Simulation summary

Task: estimate the r²SCAN+rVV10 on r²SCAN geometries result for one impact of a neutral 15 eV Ar atom on H-passivated 2×1 Si(100) surface with each dimer atom capped by a single H (normal incidence, aimed at a point 0.1 Å from the middle of the widest gap between the top atoms, trajectory passing 1.91 Å from a Si atom 1.2 Å below the top and 0.15 Å from a Si atom 2.5 Å below the top, slab at 0 K, at peak force on the projectile) (remark: not checked against measurements; one trajectory, not a mean).
Answer: E_pot relative to the resting slab plus the isolated projectile 9.17 eV

Task: estimate the r²SCAN+rVV10 on r²SCAN geometries result for one impact of a neutral 50 eV Ar atom on reconstructed bare β-Si₃N₄(0001) (normal incidence, aimed 0.1 Å from the highest atom (N), path passing 0.10 Å from N at the top and 1.47 Å from Si 0.6 Å below the top, slab at 0 K, at peak force on the projectile) (remark: not checked against measurements; one trajectory, not a mean).
Answer: E_pot relative to the resting slab plus the isolated projectile 17.49 eV

Q: What does RPBE on r²SCAN geometries give for one impact of a neutral 15 eV Ar atom on bare TiN(100) surface (incident along the normal, aimed at a point 0.1 Å from the highest Ti atom, on a line that passes 0.10 Å from Ti 0.2 Å below the top and 0.10 Å from N 2.2 Å below the top, slab at 0 K, at the moment of the greatest force on the projectile) (remark: not checked against measurements; one trajectory, not a mean)?
A: The E_pot relative to the resting slab plus the isolated projectile is 10.43 eV.

Task: estimate the PBEsol on r²SCAN geometries result for one impact of a neutral 25 eV Ar atom on monoclinic HfO₂(1̄11) after fluorination to a coverage of 18.3 F/nm² (incident at 55° from the normal, on a line that passes 1.61 Å from F 1.2 Å above the top and 1.79 Å from F 0.3 Å above the top, slab at 0 K, at the moment of the greatest force on the projectile) (remark: not checked against measurements; one trajectory, not a mean).
Answer: E_pot relative to the resting slab plus the isolated projectile 8.83 eV

Task: estimate the r²SCAN+rVV10 on r²SCAN geometries result for one impact of a neutral 50 eV Ar atom on free monolayer of h-BN (incident at 30° from the normal, on a line that passes 1.01 Å from N at the top and 0.24 Å from B at the top, slab at 0 K, at the moment of the greatest force on the projectile) (remark: not checked against measurements; one trajectory, not a mean).
Answer: E_pot relative to the resting slab plus the isolated projectile 16.71 eV

Q: What does PBEsol on r²SCAN geometries give for one impact of a neutral 25 eV Ar atom on bare MgO(100) surface (normal incidence, aimed 0.1 Å from the highest atom (O), path passing 0.09 Å from O at the top and 0.10 Å from Mg 2.1 Å below the top, slab at 0 K, at peak force on the projectile) (remark: not checked against measurements; one trajectory, not a mean)?
A: The E_pot relative to the resting slab plus the isolated projectile is 8.69 eV.